First-principles data

Formula; Space group; System; Method; Remark; Result; experiment
Nb3AsP2; Imm2; -; DFT (r2SCAN); -; D(E) averaged from about 0.4 eV below to about 0.4 eV above EF 0.245 states/eV per atom; -
cadmium selenide; Fm3̄m, #225; -; PW91; doubtful; D(E) averaged from about 0.4 eV below to about 0.4 eV above EF 0.172 states/eV per atom; -
SnInAg₂; P2/m, #10; 3:3 superlattice; DFT-PBE; -; D(E) averaged from about 0.4 eV below to about 0.4 eV above EF 0.314 states/eV per atom; -
Ga₂Pd₂La; P4/nmm, #129; -; DFT-PBE; -; D(E) averaged from about 0.4 eV below to about 0.4 eV above EF 0.699 states/eV per atom; -
LiAlPI; P63mc; -; DFT-PBEsol; -; D(E) averaged from about 0.4 eV below to about 0.4 eV above EF 0.236 states/eV per atom; -
BaAsP; P6/mmm; 2 + 2 superlattice; RPBE; -; D(E) averaged from about 0.4 eV below to about 0.4 eV above EF 0.430 states/eV per atom; -
SnPdCuAg; Pmn2₁, #31; -; DFT-PBE; -; D(E) averaged from about 0.4 eV below to about 0.4 eV above EF 0.354 states/eV per atom; -
Pb₂CSn; P4̄m2, #115; -; DFT (LDA); -; "D(E) averaged from about 0.4 eV below to about 0.4 eV above EF 0.497 states/eV per atom; frequency of the highest optical mode at Γ in the computed cell 474.0 cm^-1"; -
SnCu₄Mg₂Si; P3̄m1, #164; 2:2 superlattice; SCAN; -; D(E) averaged from about 0.4 eV below to about 0.4 eV above EF 0.207 states/eV per atom; -
LiAg2Ge; Fm-3m; -; vdW-DF-C09; -; D(E) averaged from about 0.4 eV below to about 0.4 eV above EF 0.235 states/eV per atom; -
VLi₂Se₂; Fmm2, #42; -; DFT-PBE; -; "D(E) averaged from about 0.4 eV below to about 0.4 eV above EF 0.513 states/eV per atom; spin polarisation of the electronic states near the Fermi level 78.39 %; maximum atom-resolved spin moment 2.398 μB"; -
NiAs-type chromium monotelluride; P6₃/mmc, #194; -; DFT-PBE; -; "D(E) averaged from about 0.4 eV below to about 0.4 eV above EF 0.669 states/eV per atom; spin polarisation of the electronic states near the Fermi level 33.35 %; maximum atom-resolved spin moment 3.034 μB"; ordered moment = 2.45 μB (NiAs type, for Cr)